{"compound": "reaction 3 HfCl4(g) + 9/2 N2H4(g) → Hf3N4(s) + 3/2 N2(g) + 12 HCl(g) + 2 NH3(g)", "method": "r2SCAN+rVV10//rev-vdW-DF2", "remark": "this method missed its lab check, putting depositions too far uphill", "ΔE_elec of reaction [eV]": 2.14, "Gibbs free energy change at 200 °C for gaseous reactants and products each at 1 bar [eV]": -3.90, "Gibbs free energy change at 300 °C for gaseous reactants and products each at 1 bar [eV]": -4.84, "Gibbs free energy change at 400 °C for gaseous reactants and products each at 1 bar [eV]": -5.81}
{"compound": "amorphous HfO₂ bearing 6.7 OH groups per square nanometer", "system": "O atom (bonded to C; one of 2 alike) of intact adsorbed Co(CO)3(NO), coverage = 0.84/nm2", "method": "r2SCAN ΔSCF on r2SCAN+rVV10 geometries", "remark": "not checked against measurements; one small patch, and a learned potential made the glass; less sure, as electrons probably drifted into a level that the hole pulls down", "O 1s binding energy minus that of O bonded to C in gaseous Co(CO)₃(NO) [eV]": -1.01, "final-state term of ΔBE(O 1s) vs. gas-phase Co(CO)₃(NO) (reference O bonded to C) [eV]": -1.13}
{"compound": "hydroxylated α-cristobalite SiO₂(101) (single silanols, 4.9 OH/nm²)", "system": "band of the torsion of OH bonded to Si (one mode per cell) at the reacting site after the step O-H* + Hf(OiPr)4 → O-Hf(OiPr)3* + iPrOH, supercell cross-section 1.6 nm²", "method": "r2SCAN+rVV10", "remark": "the product may have lower forms", "contribution of the assigned motion to the band [%]": 79}
{"compound": "HfSi₂", "space_group": "Cmcm, orthorhombic", "system": "free-standing 1.3 nm diameter [001] nanowire, 30-atom Hf₁₀Si₂₀ repeat unit", "method": "RPBE on rescaled r2SCAN geometries", "remark": "not checked against measurements", "formation energy per atom relative to the parent bulk crystal at 0 K [eV/atom]": 0.501, "excess energy per unit nominal surface area at 0 K [J/m²]": 1.58}
{"compound": "GaN", "system": "(Fe_Ga + Ca_Ga) complex, q = +1, S = 5/2, approximate Cs symmetry", "method": "HSE06", "remark": "the ground state is unsure", "N↑ − N↓ summed over all Ca atoms [electrons]": 0.04, "N↑ − N↓ summed over all Fe atoms [electrons]": 3.67, "N↑ − N↓ summed over all Ga atoms [electrons]": 0.09, "N↑ − N↓ summed over all N atoms [electrons]": 1.20}
{"compound": "SiH₂I₂* → SiH₂I* + I* on NiSi₂(111), Si-terminated, 5.2 CH₂CHCH₂ nm⁻² precoverage", "system": "cell cross-section 1.15 nm^2", "method": "RPBE//rev-vdW-DF2", "remark": "the layer has a lower arrangement that the search missed; the barrier may be too high, as the path starts above the reactants' lowest state; the surface itself rearranges; the layer rearranges into a higher form than its reference, and a lower one may exist; the search may have missed a lower arrangement of the layer; only an estimate, as no saddle converged", "transition-state energy relative to the gas-phase reactant [eV]": 2.95}
{"compound": "bare β-Si3N4(0001)", "system": "C atom (bonded to 3 H and Si; one of 2 alike) of intact adsorbed SiMe2(NMe2)2, coverage 0.67 per nm²", "method": "PBEsol ΔSCF on r2SCAN+rVV10 geometries", "remark": "its lab check passed, but had no case like this; the surface is metastable, as it has a lower form; at best metastable, as a reacted form is lower", "C 1s binding energy (referenced to the vacuum level of the adsorbate-free surface, calibrated to one measured line) [eV]": 290.35}
{"compound": "RuTi", "space_group": "Pm-3m, cubic", "system": "vacancy-assisted lanthanum migration, begun from La on an Ru site and an Ru vacancy, lowest pair configuration with La relocated to an Ti site", "method": "RPBE on r2SCAN geometries", "remark": "not checked against measurements; a structure wasn't relaxed in its final electronic state; may not be converged with the cell's size; the host rearranges differently round the pair and the lone vacancy", "binding energy of the solute–vacancy pair (positive values mean binding) [eV]": 1.34}
{"compound": "non-crystalline Ga-Zn oxide of metal composition Ga:Zn = 1:1", "system": "O atom (neighbours Ga at 1.85 Å (which has 5 O), Ga at 1.97 Å (5 O), Zn at 2.00 Å (5 O)), no defects, quench #5, broadening = 1 eV, energy calibrated to expt. ZnO peak", "method": "r2SCAN with a full core hole", "remark": "such values missed their lab check; a learned potential made the glass", "rising-edge energy at 0.25 Mb in the O K-edge absorption spectrum [eV]": 531.73, "centroid energy of the O K-edge absorption spectrum between 528 and 548 eV [eV]": 538.88, "oxygen K-edge absorption peak energy (1st of 2 peaks) [eV]": 534.0, "O K-edge absorption peak energy (2nd of 2 peaks) [eV]": 538.8}
{"compound": "Ir", "space_group": "Fm-3m, cubic", "system": "vacancy-assisted cadmium migration, substituting for Ir, as a complex with a vacant Ir site", "method": "r²SCAN", "Bader charge on Cd at the saddle point [e]": 0.61, "magnetic moment of Cd at the transition state [μ_B]": 0, "relaxation volume ΔV_rel at the transition state [Å3]": 2.3, "closest Cd-Ir contact in the saddle-point configuration [angstrom]": 2.70}
{"compound": "first transition state in the aqueous cleavage of the Si-Si bond of SiH3-SiH3 (a cluster model of silicon) by water", "system": "4 further explicit waters, in pure water, associative path; at this point: Si-O forms and 2 H transfers", "method": "ωB97M-V/SMD//B3LYP-D4", "Wiberg bond order (WBO) of the silicon–silicon bond to the leaving group": 0.98, "intrinsic atomic orbital (IAO) charge on the Si center [e]": 0.51, "IAO atomic charge on the departing Si atom [e]": 0.33, "WBI of the forming Si–O bond": 0.29}
{"compound": "Ru", "space_group": "P6₃/mmc, hexagonal", "system": "(v_Ru + Cᵢ) complex", "method": "r²SCAN", "relaxation volume in a 216-site supercell [Å3]": 1.7, "nearest defect atom–Ru distance [angstrom]": 1.97, "separation between the C defect and the vacancy center [angstrom]": 1.60, "Q_Bader(C), defect atom [e]": -0.77}
{"compound": "non-crystalline In-Zn oxide of metal composition In:Zn = 2:1", "system": "In atom (bonded to 5 O at 2.02 to 2.21 Å), quenched sample no. 6, free of defects", "method": "HSE06 on r2SCAN geometries", "remark": "such values missed their lab check, which had only other elements; a learned potential made the glass", "C_Q(¹¹⁵In) [MHz]": 177}
{"compound": "clean RuAl(110) surface", "system": "ordered monolayer of the alcohol C10H5F17O (R-OH → RO* + ½ H2, R = 1H,1H,2H,2H-perfluorodecyl), areal density 2.28 nm⁻², 2-molecule supercell", "method": "rev-vdW-DF2", "remark": "this kind of calculation missed its lab check; r2SCAN+rVV10's magnetism here may be an artefact; such tilts were far too large", "tail tilt ⟨θ⟩ from the surface normal [degrees]": 55.5}
{"compound": "MoH₃Cl₂ + SiH₄ → MoH₄Cl + SiH₃Cl (gas-phase ligand exchange)", "method": "ωB97X-D3(BJ)", "d(Mo–H) of the new bond in the first product [angstrom]": 1.64, "Mayer bond index for the Mo-H bond formed in the first product": 0.92, "q_Mo (Hirshfeld, product 1) [e]": 0.52, "Si-Cl bond length in the second product (bond formed by the reaction) [angstrom]": 2.05, "Mayer bond order between the newly bonded Si and Cl atoms in the second product": 1.13, "charge on the silicon centre in the second product by Hirshfeld partitioning [e]": 0.34}
{"compound": "an O vacancy near the interface of orthorhombic HfO2(100) on amorphous SiO2", "system": "4.5 Å into the orthorhombic HfO2 from interface 2, at a site bonded to 3 Hf, Fermi level at the VBM of orthorhombic HfO2, against O2 molecules", "method": "HISS", "remark": "one site in one model; not checked against measurements", "E_form(q = +2) [eV]": -1.80, "E_form(q = +1) [eV]": 2.34, "E_form(q = 0) [eV]": 7.05, "E_form(q = -1) [eV]": 13.15, "E_form(q = -2) [eV]": 19.29}